[MS-B86bl] Mg3ScZr2 in C2/m: density of states within about 0.4 eV of the Fermi energy = 0.896 states/eV per atom